Simulation summary

DFT-LDA run on 2H-tantalum diselenide, +3.38% shear, axes [1-100] and [0001] finished: density of states within about 0.2 eV of the Fermi level = 0.833 states/eV per atom, energy relative to the unstrained cell = 0.538 meV/atom, shear stress = 0.243 GPa
WC run on AlRuBa2O6 [Fm-3m, #225] (remark: not the ground state) finished: density of states within about 0.2 eV of the Fermi level = 0.229 states/eV per atom, spin polarisation near the Fermi level = 47.23 %, largest spin moment on one atom = 1.513 μB
DFT-LDA run on MgSbO2F [P2_1/m, #11], [001] axis strained uniaxially by +2% finished: calculated band gap = 3.33 eV
HSE run on Hg2Cd4S4TeSe [P1, #1] finished: highest zone-centre vibration of the computed cell = 281.1 cm⁻¹, energy of mixing from Cd2HgS2Te and Cd2HgS2Se in the Cm structure = 2.325 meV/atom